1. AgCu [R$\bar{3}$m, no. 166], +0.75% uniaxial strain parallel to [0001]: DFT-PBEsol density of states within about 0.2 eV of the Fermi energy 0.285 states/eV per atom, avg. Fermi velocity v$_{F}$ 12.17 10⁵ m/s, strain energy 0.482 meV per atom, tension-positive uniaxial stress 1.412 GPa
2. TaIr$_{2}$In [P4/mmm, no. 123], cell parameters taken from TaCo$_{2}$In: v2-sregTM density of states within about 0.2 eV of the Fermi energy 1.079 states/eV per atom, avg. Fermi velocity v$_{F}$ 3.266 10⁵ m/s
3. ordered TiGa$_{0.75}$Al$_{0.25}$ [Pmm2, no. 25], cell parameters taken from Zr$_{4}$Ga$_{3}$Al: MS-B86bl density of states within about 0.2 eV of the Fermi energy 0.936 states/eV per atom
4. Y$_{2}$CoMnCSi$_{2}$ [Cm, no. 8]: DFT-r2SCAN density of states within about 0.2 eV of the Fermi energy 0.439 states/eV per atom
5. Os$_{4}$FeGa$_{5}$ [P4/mmm, no. 123], +1.6% biaxial strain parallel to (110): DFT-r2SCAN density of states within about 0.2 eV of the Fermi energy 0.675 states/eV per atom, spin polarisation of the electronic states near the Fermi level -14.51 %, maximum atom-resolved spin moment 2.291 μB
6. Nb3Ir [Pm-3n], +1% uniaxial strain along [111]: MN15-L density of states within about 0.2 eV of the Fermi energy 0.708 states/eV per atom
7. Y$_{2}$RuZnC [P4/mmm, no. 123]: DFT-r2SCAN density of states within about 0.2 eV of the Fermi energy 0.268 states/eV per atom
8. Ni3Si [Fm-3m], on the lattice of Mn3Si: HISS density of states within about 0.2 eV of the Fermi energy 0.518 states/eV per atom, spin polarisation of the electronic states near the Fermi level -40.48 %, maximum atom-resolved spin moment 1.096 μB
9. Nb$_{5}$Mo [P$\bar{3}$m1, no. 164]: DFT-PBEsol density of states within about 0.2 eV of the Fermi energy 1.242 states/eV per atom
10. Pd$_{4}$NiAuSn$_{2}$ [Pmmm, no. 47], cell parameters taken from Pd$_{4}$NiCuSn$_{2}$: DFT-HSE06 density of states within about 0.2 eV of the Fermi energy 0.261 states/eV per atom
11. Ba2InSbP [P21/m]: HSE03 density of states within about 0.2 eV of the Fermi energy 0.396 states/eV per atom
12. W [I4/mmm]: DFT-PBEsol density of states within about 0.2 eV of the Fermi energy 0.729 states/eV per atom, avg. Fermi velocity v$_{F}$ 6.961 10⁵ m/s
13. CoNi4Al5 [P3m1], -3.6% biaxial strain in the (0001) plane: DFT (LDA) density of states within about 0.2 eV of the Fermi energy 0.710 states/eV per atom, spin polarisation of the electronic states near the Fermi level -18.61 %, maximum atom-resolved spin moment 0.879 μB, strain energy 30.92 meV per atom, mean in-plane stress σ$_{∥}$ (positive = tensile) -12.13 GPa
14. YGe$_{3}$ [Cmcm, no. 63]: AM05 density of states within about 0.2 eV of the Fermi energy 0.315 states/eV per atom
15. CuCoFe2B4 [No. 44], -2.4% [100] uniaxial strain: DFT-PBEsol density of states within about 0.2 eV of the Fermi energy 0.546 states/eV per atom, spin polarisation of the electronic states near the Fermi level -38.78 %, maximum atom-resolved spin moment 0.820 μB, strain energy 3.815 meV per atom, tension-positive uniaxial stress -6.109 GPa
16. Sc$_{2}$TiNbGe$_{2}$ [P$\bar{4}$m2, no. 115], -3% biaxial strain parallel to (001): DFT-PBEsol density of states within about 0.2 eV of the Fermi energy 0.976 states/eV per atom, strain energy 24.32 meV per atom, mean in-plane stress σ$_{∥}$ (positive = tensile) -7.333 GPa
17. ZrCoSi [P6$_{3}$mc, no. 186]: TASK density of states within about 0.2 eV of the Fermi energy 0.690 states/eV per atom
18. SrIr$_{2}$P$_{2}$ [I4/mmm, no. 139], uniaxial [110] strain of +3%, laterally clamped: optB88-vdW density of states within about 0.2 eV of the Fermi energy 0.469 states/eV per atom
19. Sr$_{2}$NiAu [P6$_{3}$/mmc, no. 194]: r²SCAN+rVV10 density of states within about 0.2 eV of the Fermi energy 0.727 states/eV per atom
20. HfNi$_{3}$ [Pmmn, no. 59]: r²SCAN-L density of states within about 0.2 eV of the Fermi energy 0.469 states/eV per atom
21. Ag5Au2 [I4/mmm], +2% biaxial strain in the (100) plane, other dimensions held: DFT-PBEsol (remark: doubtful: the k-mesh, or the interpolation on it, may be too coarse) density of states within about 0.2 eV of the Fermi energy 0.244 states/eV per atom
22. VZnGa$_{2}$ [I$\bar{4}$m2, no. 119], +1.2% uniaxial strain parallel to [001]: LAK density of states within about 0.2 eV of the Fermi energy 0.408 states/eV per atom, avg. Fermi velocity v$_{F}$ 4.438 10⁵ m/s
23. TiMo$_{2}$Si$_{3}$Ge$_{3}$ [C2, no. 5], uniaxial [010] strain of +2.4%, laterally clamped: DFT-PBEsol density of states within about 0.2 eV of the Fermi energy 0.399 states/eV per atom, strain energy 8.043 meV per atom, tension-positive uniaxial stress 7.219 GPa
24. Sc$_{2}$CoGaGe [C2/m, no. 12], uniaxial [100] strain of -4.5%, laterally clamped: DFT-PBEsol density of states within about 0.2 eV of the Fermi energy 0.660 states/eV per atom, strain energy 21.51 meV per atom, tension-positive uniaxial stress -9.660 GPa
25. Cr$_{2}$Rh$_{3}$ [I4/mmm, no. 139], strained +2.25% in shear between [110] and [001]: OFR2 density of states within about 0.2 eV of the Fermi energy 0.982 states/eV per atom
26. Lu$_{3}$NiAl$_{3}$Ge$_{2}$ [P$\bar{6}$2m, no. 189]: DFT-r2SCAN density of states within about 0.2 eV of the Fermi energy 0.415 states/eV per atom
27. L12 FePt$_{3}$ [Pm$\bar{3}$m, no. 221], under 5 GPa pressure: DFT-PBEsol (remark: not the ground state) density of states within about 0.2 eV of the Fermi energy 1.181 states/eV per atom, avg. Fermi velocity v$_{F}$ 3.092 10⁵ m/s, spin polarisation of the electronic states near the Fermi level -41.19 %, maximum atom-resolved spin moment 3.133 μB [expt.: FePt3 (Cu3Au type, Pm-3m) at ambient pressure: ordered moment 3.3 μB (for Fe, atomically ordered, neutron diffraction)]
28. Mn$_{2}$MoS$_{2}$Se$_{4}$ [P3m1, no. 156]: PBEsol+SOC density of states within about 0.2 eV of the Fermi energy 0.566 states/eV per atom, maximum atom-resolved spin moment 2.505 μB, maximum absolute local orbital moment 0.065 μB
29. Fe$_{2}$MnPd [Fm$\bar{3}$m, no. 225]: revTPSS density of states within about 0.2 eV of the Fermi energy 0.912 states/eV per atom, avg. Fermi velocity v$_{F}$ 2.773 10⁵ m/s, spin polarisation of the electronic states near the Fermi level -65.27 %, maximum atom-resolved spin moment 3.085 μB
30. copper germanium sulphide (Cu$_{2}$GeS$_{3}$) [Imm2, no. 44], under 5 GPa pressure: r²SCAN-L density of states within about 0.2 eV of the Fermi energy 0.053 states/eV per atom
31. ordered AlP$_{0.2}$As$_{0.8}$ [R$\bar{3}$m, no. 166], uniaxial [0001] strain of +3.6%, laterally clamped: DFT-HSE06 density of states within about 0.2 eV of the Fermi energy 0.273 states/eV per atom
32. VFeIrNi [Pmmm, no. 47], +1% (001) biaxial strain, out-of-plane dimension fixed: DFT-PBEsol (remark: doubtful) density of states within about 0.2 eV of the Fermi energy 0.587 states/eV per atom, avg. Fermi velocity v$_{F}$ 3.261 10⁵ m/s, spin polarisation of the electronic states near the Fermi level -49.07 %, maximum atom-resolved spin moment 2.156 μB, strain energy 3.625 meV per atom, mean in-plane stress σ$_{∥}$ (positive = tensile) 5.173 GPa